Simulation summary

formula  system  functional  remark  ⁷¹Ga QCC (C_Q) [MHz]
Ga-Zn-O in the amorphous phase (Ga:Zn at. ratio 2:1)  Ga atom (bonded to 4 O and 1 H; to 4 O without the defect; 2.17 Å from the defect) at an O vacancy with one H 3.4 Å away (charge +1; as H on metal; the missing O was bonded to 2 Ga and 1 Zn; the metals nearest to the vacant site are Ga at 1.7 Å, Ga at 2.0 Å, Zn at 2.1 Å, Ga at 3.3 Å and Zn at 3.4 Å)  HSE06 on r2SCAN geometries  such values missed their lab check; a learned potential made the glass  23.3